Computed values

With HSE06 on r2SCAN geometries, we obtain for interstitial K in amorphous In₂O₃ (charge +1, mean over cells) (remark: not checked against measurements; a learned potential made the glass) a barrier to migrate 10 Å from its lowest site of 2.95 eV.
With PBEsol, we obtain for Cu_6 on clean Ta-terminated θ-TaN(0001) (lowest form found, unreacted with the surface) (remark: the same calculation in r2SCAN+rVV10 missed its lab check; a larger cell may hold a lower, longer shape) a binding energy per atom against isolated adatoms (positive if bound) of 0.24 eV, an energy to detach one atom as an isolated adatom of 0.32 eV, an energy per atom relative to the bulk metal of -0.25 eV, a binding energy per atom against free atoms (positive if bound) of 4.33 eV, an energy to split into adsorbed clusters of 4 and 2 atoms of 0.52 eV and an energy to split into adsorbed clusters of 3 and 3 atoms of 0.49 eV.
With B3LYP-D4/C-PCM with no outer waters, we obtain for [Ru(H₂PO₄)(H₂O)₅]+ in water (octahedral, singlet, ligand bound by 1 phosphoryl O, protonated at phosphoryl O ×2; ligand, in any protonation state: phosphate) a bond length from Ru to the ligand's phosphoryl O of 2.139 Å, a shortest bond length from Ru to water of 2.140 Å and a longest bond length from Ru to water of 2.147 Å.
Calculations on HfO₂:(Al,Ta) in the polar Pca2₁ phase, on 6.25% and 6.25% of cation sites respectively (stress-free, one quasi-random Hf28Al2Ta2O64 cell, single domain, axis 1 the long one and 3 along the polarization as counted from fluorite) with LDA (remark: not checked against measurements) yield an elastic constant C11 of 389 GPa, an elastic constant C22 of 408 GPa, an elastic constant C33 of 403 GPa, an elastic constant C23 of 138 GPa, an elastic constant C13 of 118 GPa and an elastic constant C12 of 152 GPa.
Calculations on (benzene)(1,3-cyclohexadiene)ruthenium adsorbed on a full inhibitor layer of bis(dimethylamino)dimethylsilane (bound by SiMe2(NMe2)2 → SiC4H12N* + C2H6N*; 1.1 per nm²), less one molecule per cell, on bare TiN(100) slab (1.78 nm² cell) with transition-state theory on r2SCAN+rVV10 (remark: not checked against measurements; with estimated vibrations) yield a Arrhenius activation energy of molecular desorption (250 °C) of 0.86 eV, a log10 of the prefactor of molecular desorption in s⁻¹ (250 °C) of 17.9, a log10 of the rate constant of molecular desorption in s⁻¹ (150 °C) of 7.7, a log10 of the rate constant of molecular desorption in s⁻¹ (250 °C) of 9.7 and a log10 of the rate constant of molecular desorption in s⁻¹ (350 °C) of 11.0.
Calculations on an O atom (bonded to 1 In and 3 Zn at 1.96 to 2.34 Å) in non-crystalline In–Ga–Zn oxide with [In]:[Ga]:[Zn] = 5:1:6 (defect-free, quenched sample 3) with HSE06 on r2SCAN geometries (remark: such values missed their lab check; a learned potential made the glass) yield a quadrupole coupling C_Q of ¹⁷O of -1.99 MHz.
With ωB97M-V/SMD//B3LYP-D4 with no outer waters, we obtain for [Co(HO₂)₂(H₂O)₃] in water (trigonal bipyramidal, quartet, ligand bound by 2 O, protonated at O ×2; ligand, in any protonation state: peroxide) a Wiberg bond order from Co to the ligand's O of 0.35, a lowest Wiberg bond order from Co to water of 0.13 and a highest Wiberg bond order from Co to water of 0.17.
Calculations on benzotriazole adsorbed on bare Ge(100), with buckled dimers (p(2×2)) (coverage 0.78 per nm², intact) with HSE06-D3//r2SCAN+rVV10 (remark: the same calculation in r2SCAN+rVV10 missed its lab check) yield an adsorption energy (negative if bound) of -1.50 eV.
With HSE06, we obtain for the oxygen vacancy next to fluorine replacing oxygen in ordered Hf₀.₅Zr₀.₅O₂ (Pc) (polar orthorhombic phase, Hf and Zr in alternate (001) planes, charge 0, spin 1/2, on the O site with 2 Hf and 1 Zr at a mean 2.11 Å and the O site with 2 Hf and 2 Zr at a mean 2.19 Å, about C1 symmetry, nucleus: Hf with 5 O at 2.09 to 2.22 Å and 1 F at 2.19 Å, 3.21 Å from the atom with the most spin) a net spin on the atom (in its Voronoi cell) of 0.174 electrons, a net p spin on the atom (in its PAW sphere) of 0.003 electrons and a net d spin on the atom (in its PAW sphere) of 0.121 electrons.
Calculations on the mean line of the regular W atoms inside the monolayer WSe2 in a stack of h-BN on monolayer WSe2 with PBEsol ΔSCF on HSE06+D3(BJ) geometries (remark: one small model of the interface) yield a core-level W 4f7/2 binding energy (from the valence band maximum of monolayer WSe2, calibrated to one measured line) of 31.60 eV.
Calculations on Si(CH₃)(OH)* dissociation into CH₃* and SiOH* on W(110) with optB88-vdW//rev-vdW-DF2 (remark: not checked against measurements) yield a reaction energy (each species adsorbed separately) of -0.44 eV.
With RPBE + a Boltzmann size-effect model, we obtain for rock-salt HfN (Fm-3m) (averaged over orientations, single crystal with fully diffuse surfaces) (remark: not checked against measurements; its bulk resistivity comes from a calculation that missed its lab check; the phonons aren't converged) a square-wire resistivity at 295 K (5 nm wide) of 27.1 μΩ cm, a square-wire resistivity at 295 K (10 nm wide) of 20.1 μΩ cm, a square-wire resistivity at 295 K (20 nm wide) of 16.8 μΩ cm and a square-wire resistivity at 295 K (50 nm wide) of 15.0 μΩ cm.
Calculations on Mg/Si co-doped zinc-blende GaN (12.5% Mg and 12.5% Si, as fractions of cation sites) (stress-free, one quasi-random Ga36Mg6Si6N48 cell) with r2SCAN+rVV10 yield an effective coordination number of N of 3.8 and a mean bond length of N of 1.916 Å.
With harmonic transition-state theory on rev-vdW-DF2, we obtain for the dissociation of adsorbed CH₃NH₂ into adsorbed CH₃ and NH₂ on the Si-terminated NiSi₂(111) surface (remark: this method missed its lab check on barriers) a log10 of the forward rate constant in s⁻¹ (200 °C) of -4.8, a log10 of the forward rate constant in s⁻¹ (300 °C) of -1.7, a log10 of the forward rate constant in s⁻¹ (400 °C) of 0.5, a log10 of the backward rate constant in s⁻¹ (300 °C, per site at unit coverages) of -12.1 and a log10 of the reaction probability per collision from the gas (300 °C) of -9.5.
With r2SCAN+rVV10, we obtain for free-standing defect-free H-phase MoS₂ monolayer with one Ir adatom, at 4% biaxial tensile strain (remark: this method missed its lab check) a binding energy (at its deepest site, against the free atom, positive if bound) of 3.89 eV, an energy relative to the free atom (at the transition state for passing through) of -2.54 eV, an energy relative to bulk Ir (at its deepest site) of 3.69 eV and an energy relative to bulk Ir (at the transition state for passing through) of 5.04 eV.
Calculations on an O atom (bonded to 4 Zn; 3.07 Å from the defect) at an O vacancy holding one H (charge +1; as H on metal; the missing O was bonded to 3 In and 1 Zn; nearest metals Zn at 2.0 Å, In at 2.2 Å, In at 2.2 Å, In at 2.7 Å and Zn at 3.3 Å) in indium zinc oxide (amorphous, 1 In per 1 Zn) with r2SCAN (remark: such values missed their lab check; a learned potential made the glass) yield a quadrupole coupling C_Q of ¹⁷O of 2.76 MHz and a field-gradient asymmetry η of 0.16.
Calculations on Al-terminated CsCl-type RuAl(100) with one adsorbed F atom per cell (142 Å² surface cell) with r2SCAN + Boltzmann transport (remark: this method missed its lab check on pure metals; a wider cell would probably scatter more) yield a diffuseness 1 - p of electron scattering (share of drift momentum lost, 0 if specular) of 0.022, an added resistivity times thickness per surface of a thick film of 0.18 μΩ cm nm, a diffuse-scattering cross-section per defect of 1.2 Å² and a rise in resistivity times thickness over the clean surface's, scaled to one defect per nm² of 0.10 μΩ cm nm.
Calculations on the gas-phase dissociative ionization e⁻ + Hf(NMe2)(OMe) → Hf(OMe) + NMe2⁺ + 2 e⁻ with ωB97M-V//ωB97X-D3(BJ) (remark: not checked against measurements; a ground state's spin is unsure; the ion is taken intact, though it has a lower isomer) yield a thermochemical threshold energy at 0 K of 12.63 eV.
Calculations on the gas-phase reaction Al(CH3CH(CH3)O)(CH3)2 + Si(OCH3)(OSiH3)3 → Al(CH3O)(CH3)2 + Si(OSiH3)3(OCH(CH3)2) (second reactant: a molecular model of a methoxy group; surface modeled: silica) with ωB97X-D3(BJ) yield a Al-O distance (new bond in the first product) of 1.70 Å, a Al-O Mayer bond order (new bond in the first product) of 1.14, a Hirshfeld charge on the Al in the first product of 0.62 e, a Si-O distance (new bond in the second product) of 1.62 Å, a Si-O Mayer bond order (new bond in the second product) of 1.22 and a Hirshfeld charge on the Si at the reaction site in the second product of 0.60 e.
With LDA, we obtain for wurtzite GaN co-doped with Zn (4.17% of cation sites) and Ta (2.08% of cation sites) (stress-free, one quasi-random Ga45Zn2TaN48 cell, single domain) (remark: not checked against measurements) a piezoelectric constant e33 of 0.85 C/m², a piezoelectric constant e31 of -0.46 C/m², a piezoelectric constant e15 of -0.31 C/m² and a piezoelectric constant e31,f of a clamped film of -0.68 C/m².
With HSE06, we obtain for the arsenic interstitial in ordered Sc₀.₁₂₅Al₀.₈₇₅N (Cm) (an ordered alloy) a distance from the As atom to its nearest neighbour, N (charge +5) of 1.78 Å, a distance from the As atom to its nearest neighbour, N (charge +3) of 1.82 Å, a distance from the As atom to its nearest neighbour, N (charge +1) of 1.74 Å, a distance from the As atom to its nearest neighbour, N (charge 0) of 1.80 Å and a distance from the As atom to its nearest neighbour, N (charge -1) of 1.90 Å.
Calculations on the gas-phase EI fragmentation MnOCl + e⁻ → [MnCl]⁺ + O + 2e⁻ with B2GP-PLYP-D3(BJ)//ωB97X-D3(BJ) (remark: not checked against measurements) yield a thermochemical threshold energy at 0 K of 11.62 eV.
With PBE0-D3(BJ)//ωB97X-D3(BJ), we obtain for the HfCl₂(NH₃) + Cl⁺ + 2e⁻ channel in the electron ionization of gas-phase HfCl₃(NH₃) (remark: not checked against measurements) a thermochemical threshold energy at 0 K of 18.34 eV.
Calculations on SiCl4 adsorbed on graphite(0001) (coverage 0.77 per nm², intact) with r2SCAN+rVV10 (remark: not checked against measurements) yield an adsorption energy (negative if bound) of -0.43 eV.